DFT results

a collision-limit estimate on PBE0-D3(BJ) gives the gas-phase reaction [Mo(OiPr)4]2 → 2 Mo(OiPr)4 (remark: not checked against measurements; a ground state's spin is unsure) an upper-limit estimate of log10(k∞ / s⁻¹) at T = 200 °C of 2.9, an upper-limit estimate of log10(k∞ / s⁻¹) at T = 300 °C of 6.4 and an upper-limit estimate of log10(k∞ / s⁻¹) at T = 400 °C of 8.7.